[r2SCAN+rVV10] P42/nmc tetragonal ZrO2 containing 6.25% titanium on the metal sites, epitaxial constraint: polar phase (001), biaxial strain 0%, orientation of lowest energy for this phase, 1 SQS, Zr30Ti2O64 (remark: not checked against measurements): smallest pseudocubic lattice constant = 5.040 Å, intermediate pseudocubic lattice parameter = 5.074 Å, maximum pseudocubic lattice parameter = 5.264 Å
[r²SCAN] antipolar Pbca-HfO2 with 6.25% of the host cations replaced by silicon, epitaxial constraint: polar phase (111), biaxial strain -1%, orientation of lowest energy for this phase, 1 SQS, Hf30Si2O64 (remark: not checked against measurements): smallest pseudocubic lattice constant = 4.981 Å, intermediate pseudocubic lattice parameter = 5.031 Å, maximum pseudocubic lattice parameter = 5.198 Å
[LDA] monoclinic P21/c ZrO2, on a (001) polar-phase template at +2% epitaxial strain, each phase in its own minimum-energy orientation (remark: not checked against measurements): smallest pseudocubic lattice constant = 5.109 Å, intermediate pseudocubic lattice parameter = 5.117 Å, maximum pseudocubic lattice parameter = 5.318 Å
[r²SCAN] oxygen-deficient HfO2 in the antipolar Pbca phase, with 3.12% of oxygen sites empty and no charge compensation, in-plane lattice fixed to that of the (001)-oriented polar phase under 0% biaxial strain, own lowest-energy orientation, Hf32O62 supercell (remark: not checked against measurements): smallest pseudocubic lattice constant = 5.004 Å, intermediate pseudocubic lattice parameter = 5.028 Å, maximum pseudocubic lattice parameter = 5.245 Å
[r2SCAN+rVV10] vacancy-compensated Ca-doped Hf0.5Zr0.5O2 (monoclinic, P21/c) with 3.12% Ca on cation sites and 1.56% vacancies on O sites, epitaxial constraint: polar phase (111), biaxial strain 0%, orientation of lowest energy for this phase, 1 SQS, Zr16Hf15CaO63 (remark: not checked against measurements; the monoclinic phase is strongly distorted): smallest pseudocubic lattice constant = 5.077 Å, intermediate pseudocubic lattice parameter = 5.175 Å, maximum pseudocubic lattice parameter = 5.393 Å
[LDA] vacancy-compensated In-doped ZrO2 (monoclinic, P21/c) with 6.25% In on cation sites and 1.56% vacancies on O sites, epitaxial constraint: polar phase (001), biaxial strain 0%, orientation of lowest energy for this phase, 1 SQS, Zr30In2O63 (remark: not checked against measurements): smallest pseudocubic lattice constant = 5.025 Å, intermediate pseudocubic lattice parameter = 5.212 Å, maximum pseudocubic lattice parameter = 5.250 Å
[r2SCAN+rVV10] tetragonal (P42/nmc) Hf0.5Zr0.5O2 with Fe on 6.25% of the cation sites and compensating vacancies on 1.56% of the O sites, stress-free, one quasi-random Hf15Zr15Fe2O63 cell (remark: not checked against measurements): smallest pseudocubic lattice constant = 5.062 Å, intermediate pseudocubic lattice parameter = 5.071 Å, maximum pseudocubic lattice parameter = 5.177 Å
[r2SCAN+rVV10] monoclinic (P21/c) ZrO2 with Ga on 12.5% of the cation sites and Nb on 12.5% of the cation sites, stress-free, one quasi-random Zr24Ga4Nb4O64 cell (remark: not checked against measurements): smallest pseudocubic lattice constant = 5.085 Å, intermediate pseudocubic lattice parameter = 5.112 Å, maximum pseudocubic lattice parameter = 5.328 Å
[r2SCAN+rVV10] tetragonal (P42/nmc) HfO2 with Be on 3.12% of the cation sites and compensating vacancies on 1.56% of the O sites, clamped to the polar phase's (111) plane at 0% biaxial strain, in its own lowest orientation, one quasi-random Hf31BeO63 cell (remark: not checked against measurements; the tetragonal cell is distorted, and is tetragonal only on average): smallest pseudocubic lattice constant = 5.055 Å, intermediate pseudocubic lattice parameter = 5.068 Å, maximum pseudocubic lattice parameter = 5.173 Å
[r2SCAN+rVV10] P42/nmc tetragonal Hf0.5Zr0.5O2 containing 6.25% silicon on the metal sites, epitaxial constraint: polar phase (001), biaxial strain -3%, orientation of lowest energy for this phase, 1 SQS, Hf15Zr15Si2O64 (remark: not checked against measurements; the tetragonal cell is distorted, and is tetragonal only on average): smallest pseudocubic lattice constant = 4.872 Å, intermediate pseudocubic lattice parameter = 5.135 Å, maximum pseudocubic lattice parameter = 5.265 Å
[LDA] t-HfO2:Mg (P42/nmc) with 3.12% Mg on the cation sublattice and 1.56% charge-compensating V_O on the O sublattice, epitaxial constraint: polar phase (111), biaxial strain -2%, orientation of lowest energy for this phase, 1 SQS, Hf31MgO63 (remark: not checked against measurements; the tetragonal cell is distorted, and is tetragonal only on average): smallest pseudocubic lattice constant = 5.021 Å, intermediate pseudocubic lattice parameter = 5.025 Å, maximum pseudocubic lattice parameter = 5.045 Å
[r2SCAN+rVV10] t-ZrO2:Sc (P42/nmc) with 6.25% Sc on the cation sublattice and 1.56% charge-compensating V_O on the O sublattice, relaxed lattice parameters and positions (zero stress), one Zr30Sc2O63 SQS, no configurational averaging (remark: not checked against measurements): smallest pseudocubic lattice constant = 5.079 Å, intermediate pseudocubic lattice parameter = 5.079 Å, maximum pseudocubic lattice parameter = 5.175 Å
[r2SCAN+rVV10] vacancy-compensated Lu-doped Hf0.5Zr0.5O2 (monoclinic, P21/c) with 6.25% Lu on cation sites and 1.56% vacancies on O sites, epitaxial constraint: polar phase (111), biaxial strain +2%, orientation of lowest energy for this phase, 1 SQS, Hf15Zr15Lu2O63 (remark: not checked against measurements): smallest pseudocubic lattice constant = 4.977 Å, intermediate pseudocubic lattice parameter = 5.129 Å, maximum pseudocubic lattice parameter = 5.320 Å
[r²SCAN] vacancy-compensated Zn-doped ZrO2 (monoclinic, P21/c) with 9.38% Zn on cation sites and 4.69% vacancies on O sites, relaxed lattice parameters and positions (zero stress), one Zr29Zn3O61 SQS, no configurational averaging (remark: not checked against measurements): smallest pseudocubic lattice constant = 5.164 Å, intermediate pseudocubic lattice parameter = 5.172 Å, maximum pseudocubic lattice parameter = 5.325 Å
[LDA] tetragonal ZrO2 (P42/nmc) doped with nitrogen on 3.12% of the anion sites, charge-balanced by oxygen vacancies on 1.56% of the O sites, in-plane lattice fixed to that of the (001)-oriented polar phase under 0% biaxial strain, own lowest-energy orientation, Zr32O61N2 supercell (remark: not checked against measurements): smallest pseudocubic lattice constant = 5.020 Å, intermediate pseudocubic lattice parameter = 5.022 Å, maximum pseudocubic lattice parameter = 5.208 Å
[GGA-PBEsol] Pca2₁ Hf0.5Zr0.5O2 with 6.25% Al on cation sites, compensated by vacancies on 1.56% of O sites, epitaxial constraint: polar phase (001), biaxial strain 0%, orientation of lowest energy for this phase, 1 SQS, Hf15Zr15Al2O63 (remark: not checked against measurements): smallest pseudocubic lattice constant = 5.014 Å, intermediate pseudocubic lattice parameter = 5.045 Å, maximum pseudocubic lattice parameter = 5.230 Å